Computed values

At the PBEsol level, Al8PNAs2Bi2Sb2 (Pm) (remark: doubtful: the cell and its end members may not have kept one structure) shows a mixing energy relative to Al4PAsBiSb and Al4NAsBiSb in the Pm structure of 59.08 meV/atom.